Calculated properties

r2SCAN predicts that H1 Mo3 V2 [I-4m2] has a ρ(300 K) for 8 nm × 8 nm wire from r2SCAN of 22.2 μΩ cm.

r2SCAN predicts that N7 Sc6 Zr1 [C2/m] has a ρ(300 K) for 8 nm × 8 nm wire from r2SCAN of 33.0 μΩ cm.

r2SCAN gives Cu1 Ni3 Zn4 [I4/mmm] a ρ(300 K) for 8 nm × 8 nm wire from r2SCAN of 10.8 μΩ cm.

r2SCAN predicts that B2 MgAg [Pm-3m] has a ρ(300 K) for 8 nm × 8 nm wire from r2SCAN of 12.8 μΩ cm.

r2SCAN gives B2 Ho1 Rh3 [P6/mmm] a ρ(300 K) for 8 nm × 8 nm wire from r2SCAN of 19.4 μΩ cm.

r2SCAN predicts that Be4 Ni3 Si2 [R3m] has a ρ(300 K) for 8 nm × 8 nm wire from r2SCAN of 18.9 μΩ cm.

r2SCAN gives C2 Mo1 N1 Ti2 [P63/mmc] a ρ(300 K) for 8 nm × 8 nm wire from r2SCAN of 82.4 μΩ cm.

r2SCAN predicts that Ag2 Mg1 Sc1 [Fm-3m] has a ρ(300 K) for 8 nm × 8 nm wire from r2SCAN of 20.5 μΩ cm.